Calculated properties

Compound  System  Method  Remark  Oxygen K-edge photoabsorption onset (defined by σ reaching 0.25 Mb) [eV]  E_centroid (O K-edge XAS, 528–548 eV) [eV]  X-ray absorption peak energy E_p (O K edge, 1st of 4 peaks) [eV]  Energy of the 2nd of 4 maxima in the oxygen K-edge X-ray absorption spectrum [eV]  Oxygen K-edge NEXAFS peak position (3rd peak out of 4) [eV]  Energy of the 4th of 4 peaks in the oxygen K-edge X-ray absorption spectrum [eV]
low-density non-crystalline InGaZnO4 (mass density 5.24 g/cm³)  O atom (neighbours Ga at 1.85 Å (which has 4 O), Ga at 1.91 Å (5 O), Ga at 1.92 Å (4 O)), melt-quench model no. 2, without defects, 1 eV smearing, energy calibration from the experimental ZnO peak position  r2SCAN with a full core hole  such values missed their lab check; a learned potential made the glass  533.10  538.84  534.9  536.9  543.2  547.1